Simulation summary

According to transition-state theory on rev-vdW-DF2//r2SCAN+rVV10, bis(ethylcyclopentadienyl)ruthenium adsorbed on a full inhibitor layer of butyl(dimethylamino)dimethylsilane (bound by SiMe2(nBu)(NMe2) + H* → SiC6H15* + C2H7N; 0.7 per nm²) on methylated amorphous SiO2 as a model for SiOCH, with 2.8 Si–CH3 nm⁻² and 1.4 OH nm⁻² (1.45 nm² cell, gas at 10 Pa) (remark: not checked against measurements; one patch of a glass that a learned potential made; the slab may have a lower form; with estimated vibrations) has a common logarithm of the fraction of sites occupied by the intact molecule at equilibrium at 250 °C, disregarding reactions of -9.1.